DFT results

Compound	System	Functional	Remark	⁷¹Ga quadrupolar coupling constant C_Q [MHz]
a-InGaZnO4 obtained at a quenching rate of 270 K ps⁻¹	Ga atom (bonded to 4 O; 3.25 Å from the defect) at an O vacancy holding two H (charge 0; as two H on metals; the missing O was bonded to 1 In, 1 Ga and 2 Zn; nearest metals Ga at 1.8 Å, Zn at 2.0 Å, In at 2.2 Å, Zn at 2.3 Å and In at 3.6 Å)	LAK on r2SCAN geometries	such values missed their lab check; a learned potential made the glass	21.7